rhombohedral LaAlO3 (R-3c), N on O's site next to a vacancy of O, charge +1; r²SCAN (remark: such values missed their lab check, which had only other elements); La 3d binding energy shift relative to defect-free bulk in the initial-state approximation (single atom 3.6 Å from the defect centre): 0.06 eV